DFT results

Formula & Space group & Theory & Result \\
\hline
Ba$_3$GaSr & C2/m, monoclinic & r²SCAN & energy above hull 49 meV/atom; cohesive energy 2.32 eV/atom; density 3.53 g/cm³ \\
AgAu$_2$Mg & I$\bar{4}$m2, tetragonal & r²SCAN & bulk modulus 114 GPa \\